Simulation summary

| Formula | System | Method | Remark | Shortest bond from adsorbate S to surface Mo [Å] |
|---|---|---|---|---|
| HexSH adsorbed on bare Mo(110) | coverage 0.89 per nm², intact | vdW-DF2 | at best metastable, as a reacted form is lower in r2SCAN+rVV10 | 2.55 |